Computed values

compound  space group  case  functional  remark  result
GaSb:Te (F-43m, N_Te = 5.5×10²⁰ cm⁻³, 3.12% of Sb sites)  -  periodically arranged neutral impurities, cell dimensions from r2SCAN+rVV10 for the undoped crystal, no spin-orbit interaction  TASK on r²SCAN geometries  not checked against measurements  shift of the lowest split CBM level upon doping -0.099 eV; spectral weight (split conduction band edge, lowest level) 86 %; doping-induced energy shift of the second level from the bottom of the split CB edge manifold 0.106 eV; unfolding weight of the second CBM sublevel in order of increasing energy 13 %
the gas-phase abstraction SiH(N(CH3)2)3 + Br → Si(N(CH3)2)3 + HBr  -  -  collision-limit rate theory on ωB97M-V//ωB97X-D3(BJ)  no saddle was found, and the real rate may be far lower  log10 per-collision reaction probability (upper bound, 100 °C, high-pressure limit) -3.7; log10 per-collision reaction probability (upper bound, 200 °C, high-pressure limit) -2.5; log10 per-collision reaction probability (upper bound, 300 °C, high-pressure limit) -1.7; log10 per-collision reaction probability (upper bound, 400 °C, high-pressure limit) -1.2
gaseous Ta(OEt)3  -  name: triethoxotantalum  G0W0@ωB97X-D3(BJ)//ωB97X-D3(BJ)  not checked against measurements  negative of the energy of occupied level 7 relative to vacuum, counted from the highest, degenerate levels grouped 13.8 eV; negative of the energy of occupied level 8 relative to vacuum, counted from the highest, degenerate levels grouped 14.5 eV; negative of the energy of occupied level 9 relative to vacuum, counted from the highest, degenerate levels grouped 14.8 eV; negative of the energy of occupied level 10 relative to vacuum, counted from the highest, degenerate levels grouped 16.0 eV; negative of the energy of occupied level 11 relative to vacuum, counted from the highest, degenerate levels grouped 16.2 eV; negative of the energy of occupied level 12 relative to vacuum, counted from the highest, degenerate levels grouped 16.5 eV
the reaction SiH2I2* → SiH2I* + I* on Ni/Si-terminated NiSi(111) precovered with 6.9 Cl per nm²  -  1.16 nm² cell  RPBE//rev-vdW-DF2  not checked against measurements; it may split as it lands  reaction energy E_rxn, non-interacting separate adsorbates 0.56 eV
NH2O⁻ attack on a Ge(OH)3-SiH3 cluster representing SiGe with Ge–Si bond rupture in aqueous medium  -  associative attack at 1 molar etchant, with 3 more water molecules included explicitly  PBE0-D3(BJ)/SMD//B3LYP-D4  this method missed its lab check  relative Gibbs energy of the post-reaction complex (25 °C, separated reactants as zero) -15.9 kJ/mol
triclinic ordered GeSe0.25S0.75  P-1, No. 2  Pd(Ge), chemically ordered alloy, 2i lattice site, coordination shell of 2 S and 1 Se with mean radius 2.48 Å  DD-RSH-CAM  -  shortest Pd–S separation, defect charge 0 2.34 Å; Pd off-site displacement, q = 0 0.83 Å; shortest Pd–S separation, defect charge -1 2.46 Å; Pd off-site displacement, q = -1 0.87 Å; shortest Pd–S separation, defect charge -2 2.37 Å; Pd off-site displacement, q = -2 1.27 Å
hydroxylated monoclinic HfO2 (-111) facet with 2.3 terminal OH and 2.3 μ-OH groups per nm²  -  surface O atom (bonded to H and Hf, and to Si of the adsorbate; donating an H bond to O; 0.2 Å above the adsorbate-free surface's top heavy atom) beside intact adsorbed SiI4, surface concentration Γ = 0.76 nm⁻²  r²SCAN ΔSCF on r²SCAN+rVV10 geometries  its lab check passed, but had no case like this; partly dissociated, with a bond stretched by over 18%; at best metastable, as a reacted form is lower  O 1s binding energy (referenced to the vacuum level of the adsorbate-free surface, calibrated to one measured line) 537.75 eV; ΔE_B(O 1s) relative to the substrate line 2.55 eV; O 1s initial-state shift vs. the substrate line 1.80 eV; final-state (screening) contribution to the O 1s binding energy shift from the substrate line 0.75 eV
OH-covered wurtzite ZnO(0001) with 5.6 bridging OH groups per nm²  -  reaction OH* + H2S → SH* + H2O (surface group's replacement), 1.08 nm² supercell  HSE06-D3(BJ)//r²SCAN+rVV10  not checked against measurements; a barrierless path may exist; a higher saddle may lie on the way; the polar slab has an unscreened field; the product isn't quite the equation's; the saddle covers only a later part of the step  activation energy from the start of the reaction path 0.40 eV; ΔE‡ measured from the infinitely separated reactants -1.55 eV
zircon-type ZrSiO4  -  V(Si), net magnetization 1 μB (q = -1), 0 μB (q = -2), metastable geometry for q = -2  r2SCAN  one charge is never the lowest (negative U); one vibration describes it poorly; such values missed their lab check  Huang–Rhys factor in charge state -1, starting from the geometry of charge state -2 69; effective phonon energy ħΩ in charge state -1, along the -1/-2 configuration coordinate 23 meV; Huang–Rhys factor in charge state -2, starting from the geometry of charge state -1 51; effective phonon energy ħΩ in charge state -2, along the -1/-2 configuration coordinate 29 meV; emission bandwidth at 0 K for electron capture by a center of charge -1 0.48 eV; emission FWHM at 0 K for hole capture in charge state -2 0.48 eV
lone Si ad-atom on Mo(211)  -  -  transition-state theory on RPBE with r²SCAN+rVV10's prefactor  the same calculation in r2SCAN+rVV10 missed its lab check on barriers  site-to-site jump frequency per path along the second-easiest direction at 25 °C 1.8e-17 s⁻¹; site-to-site jump frequency per path along the second-easiest direction at 100 °C 1.5e-11 s⁻¹; site-to-site jump frequency per path along the second-easiest direction at 250 °C 8.1e-05 s⁻¹; site-to-site jump frequency per path along the second-easiest direction at 400 °C 0.44 s⁻¹
otherwise H-covered Si(001)-2×1  -  band of the Si-Cl stretch of Cl bonded to Si (one mode per cell) at the reacting site after the step BCl3(g) → BCl2* + Cl* (at the two atoms of one dimer (bare Si and bare Si)), 2.4 nm² cell  PBEsol  the product may have lower forms  average length of the bonds undergoing the stretching vibration 2.087 Å
OH-terminated α-cristobalite SiO2(101) bearing 4.9 single Si–OH groups per square nanometer  -  Sn atom (in C5H15N2O3Sn; bonded to O and 2 N, and to O of the surface) of the adsorbed product of the step O-SnMe(NMe2)2* + O3 → O-Sn(NMe2)2(OOOMe)* (earlier: SnMe(NMe2)3 binds at O-H and loses NMe2 as HNMe2), surface concentration Γ = 0.61 nm⁻²  r²SCAN ΔSCF on r²SCAN+rVV10 geometries  not checked against measurements; the product may have lower forms  core-level Sn 3d5/2 binding-energy shift (relative to Sn bonded to 3 N and C in gaseous SnMe(NMe2)3) 1.55 eV; initial-state part of the Sn 3d5/2 shift (relative to Sn bonded to 3 N and C in gaseous SnMe(NMe2)3) 2.03 eV; final-state (screening) part of the Sn 3d5/2 shift (relative to Sn bonded to 3 N and C in gaseous SnMe(NMe2)3) -0.48 eV